Computed values

We ran r²SCAN on Zn<sub>2</sub>SiO<sub>4</sub> (Pnma) (remark: elastically unstable) and found that its density is 5.02 g/cm³. Experiment gives Zn2SiO4 (willemite, R-3) a density of 4 g/cm³ (specific gravity of mineral).
When Ag2CuBr2Cl (Cmc21) is calculated with r²SCAN+rVV10, the computed band gap is 0.68 eV.
We ran r²SCAN on MgNiCuGa (F-43m) and found that its interband ε2 (0.5 eV) is 29, its interband ε2 (0.75 eV) is 8.1, its interband ε2 (1 eV) is 4.2, its interband ε2 (1.25 eV) is 2.7, its interband ε2 (1.5 eV) is 4.2 and its interband ε2 (2 eV) is 6.4.
When Ti<sub>2</sub>Se<sub>2</sub>S (R-3m) is calculated with r²SCAN+rVV10, the unscreened plasma energy of free electrons is 3.03 eV, the least unscreened plasma energy over polarisations is 1.60 eV, the lowest plasmon is 6.33 eV, the sunlight absorbed by an opaque piece is 54 %, the daylight through a 10 nm film is 37 % and the width of hyperbolic range is 0.38 eV.